First-principles data

| formula | symmetry | case | theory | remark | calculated energy band gap [eV] |
|---|---|---|---|---|---|
| Nb8Ru | I4/mmm | -0.5% uniaxial strain along [100] | r2SCAN | - | 0.00 |
| CTe₂ | Pbcn, no. 60 | -0.8% (001) biaxial strain | HSEsol | - | 1.46 |
| Nb₂NiBi | P2₁/m, no. 11 | (010) biaxial strain, ε∥ = +1%, ε⊥ = 0 | HSE06 | - | 0.00 |
| SiCl₂F₃I | Cmce, no. 64 | - | HSE06+D3 | doubtful: it relaxed to a cell whose proportions differ from the given one's by over 8% | 3.75 |